DFT results

With r2SCAN meta-GGA, we obtain for orthorhombic Cr2Co3Ir3 (space group Fmmm) (remark: doubtful: the cell and its end members may not have kept one structure) a mixing energy relative to CrIr3 and CrCo3 in the Pm-3m structure of -109.6 meV per atom.